Simulation summary

Si (111) with an Ir overlayer by r2SCAN meta-GGA => energy per unit interface area -2.45 J/m^2
fcc Co (100)/cubic BaTe (100) interface by r2SCAN+rVV10 with HSE06 band edges (remark: this method failed a lab check: a barrier's change between two metals on one substrate) => barrier height Φ_Bn 0.240 eV, barrier height Φ_Bp 1.80 eV
monolayer PtTe₂/Pt (110) by r2SCAN+rVV10 with HSE06 band edges (remark: the sheet didn't stay whole; this method failed a lab check: a barrier's change between two contacts, against spectra) => barrier height Φ_Bn 1.03 eV, barrier height Φ_Bp -0.382 eV
2H-AgAlO₂ (101̄0) with a cubic BaSnO₃ (100) overlayer, fit 2 by r2SCAN+rVV10 with HSE06 band edges => ΔE_v (BaSnO₃ relative to AgAlO₂) -0.932 eV, ΔE_c (BaSnO₃ relative to AgAlO₂) -1.22 eV
a-ZrO₂–Be interface by r2SCAN meta-GGA (remark: a learned potential made the glass; this method failed a lab check: effective work function on HfO₂) => effective work function (EWF) 3.71 eV
orthorhombic Sr₃Sn₂O₇ (100) with a tetragonal BaTiO₃ (100) overlayer by r2SCAN+rVV10 with HSE06 band edges => ΔE_v (BaTiO₃ relative to Sr₃Sn₂O₇) 0.480 eV, ΔE_c (BaTiO₃ relative to Sr₃Sn₂O₇) -0.366 eV
cubic CaS (100) with an anti-ThCr2Si2-type Gd₂BiO₂ (001) overlayer, fit 2 by r2SCAN+rVV10 => minimum distance across the interface d_min 2.78 angstrom, interfacial dipole 0.702 eV
Fm-3m LiCl(100) on P63/m LaBr3(10-11) by r2SCAN+rVV10 => W_sep 0.183 J/m^2, minimum distance across the interface d_min 2.77 angstrom, interfacial dipole -0.532 eV
orthorhombic Ca₂SnO₄ (010) with a cubic RbCl (100) overlayer, fit 3 by r2SCAN+rVV10 with HSE06 band edges => ΔE_v (RbCl relative to Ca₂SnO₄) -1.23 eV, ΔE_c (RbCl relative to Ca₂SnO₄) 0.591 eV
tetragonal MoSi₂ (110)/cubic ScF₃ (110) interface, fit 2 by r2SCAN+rVV10 with HSE06 band edges (remark: this method failed a lab check: a barrier's change between two metals on one substrate) => barrier height Φ_Bn 2.03 eV, barrier height Φ_Bp 6.76 eV
PtGe on SiGe(110) by r2SCAN meta-GGA => energy per unit interface area 0.379 J/m^2
cinnabar mercury telluride by HSE06 with spin-orbit coupling where it matters, over all directions => electron effective mass 0.27 mₑ; vs expt.: HgTe (F-43m): electron mass 0.029 m_e
C2/m Al2O3(100) on P21/c La2Si2O7(001) by r2SCAN+rVV10 with HSE06 band edges => ΔE_v (Al₂O₃ relative to La₂Si₂O₇) 0.330 eV, ΔE_c (Al₂O₃ relative to La₂Si₂O₇) 0.0194 eV
rhombohedral Ca₄Bi₂O₉ (#155) by r2SCAN meta-GGA => calculated E_gap 2.19 eV
α2-Ti₃Al (0001)/cubic NaCl (110) interface by r2SCAN+rVV10 with HSE06 band edges (remark: this method failed a lab check: a barrier's change between two metals on one substrate) => barrier height Φ_Bn 0.885 eV, barrier height Φ_Bp 5.80 eV
hexagonal GaN (112̄0) with a cubic MgAg (110) overlayer by r2SCAN+rVV10 => minimum distance across the interface d_min 2.00 angstrom, interfacial dipole -0.885 eV